First-principles data

## V2Ru3Ir3 (space group R-3m, No. 166), 1 + 1 superlattice
DFT-LDA results
remark: doubtful: it includes the strain energy of another functional's geometry
formation enthalpy: -0.3 eV per atom

## Ru2Co2Cu2AlGa (space group P4mm), 2 + 2 superlattice
HSE06 hybrid DFT results
remark: doubtful: the cell isn't fully relaxed
formation enthalpy: -0.1 eV per atom

## Cs2HfF4Br2 (space group C2/m, No. 12)
DFT (PBEsol) results
formation enthalpy: -2.9 eV per atom

## AlS (space group I4/mmm)
DFT (PBEsol) results
formation enthalpy: -0.8 eV per atom

## MgTiIrZn (space group F-43m, No. 216)
HSE06 hybrid DFT results
formation enthalpy: -0.5 eV per atom

## BaMg3Ag2 (space group P6/mmm, No. 191)
PET-OMat-S (machine-learned potential) results
formation enthalpy: -0.2 eV per atom

## cubic calcium zirconate (space group Pm-3m, No. 221)
r2SCAN meta-GGA results
formation enthalpy: -3.4 eV per atom
observed: CaZrO3 (Pnma): formation enthalpy -1766.9 kJ/mol, or -3.6625 eV/atom (298 K)

## FrKAgAuTe2 (space group P-3m1, No. 164), 2 + 2 superlattice
MS-B86bl results
formation enthalpy: -0.7 eV per atom